Nb12Ga3Sn (space group Pmmm) / r2SCAN / states at the Fermi level: 1.34 per eV per atom
Y2MgPt3Ge4 (space group No. 115) / r2SCAN / states at the Fermi level: 0.30 per eV per atom
Mg5Zr7 (space group No. 8) / r2SCAN / states at the Fermi level: 0.72 per eV per atom
Ca2MnPt3 (space group R-3m) / r2SCAN / states at the Fermi level: 0.42 per eV per atom
La4SnGeN (space group No. 63) / r2SCAN / states at the Fermi level: 0.50 per eV per atom
LaPdO3 (space group No. 62) / r2SCAN / states at the Fermi level: 0.33 per eV per atom
Au8ZnGa2 (space group No. 2) / r2SCAN / states at the Fermi level: 0.22 per eV per atom
Pd4AlSn (space group No. 62) / r2SCAN / states at the Fermi level: 0.33 per eV per atom